Calculated properties

nickel oxide (Ni3O4) (Cmmm), (001) in-plane biaxial strain of +3%
functional: PBEsol+DMFT
largest lasting moment of a d shell in the paramagnet: 1.850 μB
largest instantaneous moment of a d shell: 1.894 μB

Hf3ZrO8 (I-42m), -1% biaxial strain in the (001) plane
functional: HSE06@PBE
calculated smallest direct gap: 6.499 eV

ClFYb (P4/nmm)
functional: WC
onset of strong absorption (10 per μm): 2.255 eV
reflectance at 589 nm: 19.30 %
refractive index at 589 nm: 2.540
extinction coefficient at 589 nm: 0.240
refractive index at 193 nm: 2.259
extinction coefficient at 193 nm: 0.146

ordered Hg0.75Cd0.25S0.5Se0.5 (Cmm2), constrained to the Hg3ZnS2Se2 lattice
functional: PBEsol
reflectance at 589 nm: 30.65 %
refractive index at 589 nm: 3.246
extinction coefficient at 589 nm: 0.833
refractive index at 193 nm: 2.183
extinction coefficient at 193 nm: 1.612